| Formula | System | Method | Result |
|---|---|---|---|
| [BF3(OH)]- (solvent: water) | tetrahedral, singlet | ωB97M-V/SMD//B3LYP-D4 with no outer waters | intrinsic atomic orbital charge on B 1.08 e; mean intrinsic atomic orbital charge per F ligand -0.55 e; intrinsic atomic orbital charge on the hydroxide ligand -0.44 e; intrinsic atomic orbital charge on the most positive H 0.399 e |
| [BF4]- (solvent: water) | tetrahedral, singlet | ωB97M-V/SMD//B3LYP-D4 with no outer waters | intrinsic atomic orbital charge on B 1.15 e; mean intrinsic atomic orbital charge per F ligand -0.54 e |